CH₂C(O)CHCO adsorbed on the Ni (111) facet was studied in rev-vdW-DF2, where its minimum adsorbate–surface C–Ni distance equals 1.92 Å, its minimum adsorbate–surface O–Ni distance equals 1.97 Å, its maximum C–H bond distance in the adsorbate equals 1.11 Å, its longest carbon-carbon bond length in the adsorbate equals 1.47 Å and its maximum C–O bond distance in the adsorbate equals 1.35 Å.